Q: What does ωB97M-V//ωB97X-D3(BJ) give for gas-phase decomposition of the RhF(OH)⁻ anion to OH⁻ and neutral RhF (remark: not checked against measurements)?
A: The energy of dissociation at 0 K is 3.79 eV.

Q: What does HSEsol give for Y on Sn's site in rutile SnO2 (space group P42/mnm) (in its lowest form at each charge) (remark: the supercell may bias an open shell's anisotropy; not checked against measurements)?
A: The dΔE_f/dε for (001) in-plane biaxial strain (positive in tension), q = +1, εF = 0 at the VBM is -141 meV/% and the formation energy change per unit tensile strain under [100] uniaxial stress, q = +1, EF at the valence band maximum is -28 meV/%.

Task: estimate the RPA@PBEsol//r²SCAN+rVV10 result for dimethylaluminum chloride (DMAC) adsorbed on Cl-terminated Si(111) with one Cl per outermost Si atom (adsorbed as the whole molecule, 0.87 per square nanometre) (remark: not checked against measurements; counts from the monomer, though the vapour can be largely dimers).
Answer: energy of adsorption, negative when adsorption is favorable -0.29 eV

Q: What does rev-vdW-DF2 give for the reaction HCOOH* → HCO* + OH* on Rh(111) precovered with 6.0 CO per nm² (1.01 nm² cell) (remark: this method missed its lab check on clean surfaces' barriers; the barrier may be too high, as the path starts above the reactants' lowest state)?
A: The activation energy from the adsorbed reactant is 0.78 eV and the activation barrier for the back reaction starting from separately adsorbed products is 0.62 eV.

Q: What does harmonic transition-state theory on optB88-vdW//rev-vdW-DF2 give for the surface reaction CH3OH_ads → CH3_ads + OH_ads over Mo(321) (remark: the same calculation in rev-vdW-DF2 missed its lab check on barriers)?
A: The log10(k1/s⁻¹), forward step, T = 200 °C is 7.0, the log10(k1/s⁻¹), forward step, T = 300 °C is 8.2, the log10(k1/s⁻¹), forward step, T = 400 °C is 9.1, the log10 of the reverse rate coefficient in s⁻¹ per surface site at 300 °C, for unit coverages of the reacting species is -12.9 and the log10 of the reactive sticking coefficient at 300 °C is -0.1.

Q: What does PBEsol at r²SCAN's lattice give for N on O's site in HfZrO4 (space group Pc) (polar orthorhombic phase, Hf and Zr in alternate (001) planes, charge +1, at a 3-fold site of O, C1 symmetry, local vibrational mode: the only one) (remark: its lab check passed, but had no case like this; may lie within the host's longitudinal optical band)?
A: The harmonic frequency is 804 1/cm.

Q: What does r²SCAN + transition-state theory give for a V_O–2H complex in amorphous InGaZnO4 (quench rate 3 K/ps) (averaged over sites) (remark: a learned potential made the glass; not checked against measurements; in r2SCAN it would probably ionise first at some sites)?
A: The log₁₀ Γ (Γ in s⁻¹), minimum-barrier H hop between metal sites, charge 0, T = 100 °C is 4.2, the log₁₀ Γ (Γ in s⁻¹), minimum-barrier H hop between metal sites, charge 0, T = 250 °C is 6.8 and the log₁₀ Γ (Γ in s⁻¹), minimum-barrier H hop between metal sites, charge 0, T = 400 °C is 8.3.

Q: What does r²SCAN ΔSCF on r²SCAN+rVV10 geometries give for an O atom (bonded to 3 W of the surface) of adsorbed atomic O on W(110) (clean surface) (adsorbate coverage of 0.88 per nm²) (remark: its lab check passed, but had no case like this)?
A: The O 1s BE (vs. EF, one-point calibration to experiment) is 530.54 eV.